DFT results

[r2SCAN+rVV10] low-cristobalite SiO2(101) (single-silanol coverage: 4.9 nm⁻²), band of the O-H stretch of hydrogen-bonded OH bonded to Si (one mode per cell) at the reacting site before the step O-HfCl(OH)2* + H2O → O-Hf(OH)3* + HCl (earlier: HfCl4 binds at O-H and loses Cl as HCl, then H2O replaces the grafted group's Cl with OH, releasing HCl (twice)), in-plane cell area of 1.6 nm² (remark: not checked against measurements): I_IR per cell (E ⊥ surface) = 180 km/mol